compound, space group, functional, width of the transparency window above the lowest plasmon [eV], energy width of the hyperbolic regime [eV], C*, lightness index L*, red–green coordinate a*, CIELAB b*
Bi2O6RbSr, "P4/mmm, tetragonal", r2SCAN meta-GGA, 0.24, 0.00, 5, 44, -5, -2